compound  symmetry  method  perceptual lightness L*  CIE a*  CIELAB b*  chroma (C*ab)
AlGaFe2Mn2W2  No. 115  r²SCAN  78  2  3  3
PbPd6Sc  No. 123  r²SCAN  82  -1  -2  2
Pd2YSb2  No. 129  r²SCAN  78  -1  6  6
Zr7N8  No. 2  r²SCAN  68  22  38  44
Ga3RuSr  No. 12  r²SCAN  75  0.00  0.00  0.00
Ga3CuHf4  No. 25  r²SCAN  72  5  11  12
HfTi2Pd2  I4/mmm  r²SCAN  84  -6  8  10
Ru3VTi2  No. 123  r²SCAN  84  -4  0.00  4
Ta5Nb6Mo  Cmmm  r²SCAN  77  1  -2  2
PdSiTe4  No. 36  r2SCAN+rVV10  80  -1  3  4
InZn11Au  No. 12  r²SCAN  93  0.00  0.00  0.00
CuPt3Rh2  No. 123  r²SCAN  89  0.00  3  3
ZnOs2U2  No. 71  r²SCAN  79  0.00  1  1
ZnPtIr2Sc4  No. 166  r²SCAN  72  2  14  15
GdCuSi  P63/mmc  r²SCAN  70  13  11  17
BiPr2O2  No. 139  r²SCAN  50  43  0.00  43
SnAg6Ca2  No. 12  r²SCAN  87  -1  5  5
Ca2CuSn6  Amm2  r²SCAN  84  1  3  3
Mg3HfCu8  P3m1  r²SCAN  86  -1  4  4
GaAgRhLa2  No. 11  r²SCAN  78  0.00  4  4
PdCo2Hf  No. 123  r²SCAN  81  -3  0.00  3
Pd3LaSe4  No. 223  r²SCAN  70  -1  5  5
Sn2AuAg  No. 11  r²SCAN  89  -2  3  4
Be12Cr  No. 139  r²SCAN  74  3  -2  4